Calculated properties

Crystal, Case, Functional, Remark, Result
"freestanding ZrO2 membrane with (010) faces and 6 cation layers, derived from the monoclinic P21/c polymorph", H2O coverage of 2 per 27 Å² on each side, one-shot HSE06 on r2SCAN+rVV10 orbitals and geometries, not checked against measurements; sensitive to the arrangement of H; the k-mesh can miss a band edge, "electron affinity E_vac − E_C (bulk E_C, avg. of both faces) 1.49 eV"
"freestanding Hf0.5Zr0.5O2 membrane with (011) faces and 8 cation layers, derived from the monoclinic P21/c polymorph", "hafnium and zirconium occupying alternate planes, 1 HCl added to each face of the 38 Å² cell", r2SCAN+rVV10, not checked against measurements; sensitive to the arrangement of H; the k-mesh can miss a band edge, "electron affinity E_ea of the termination with the higher vacuum energy, using the bulk conduction band edge 3.77 eV; χ (bulk CBM, lower-E_vac side) 3.67 eV"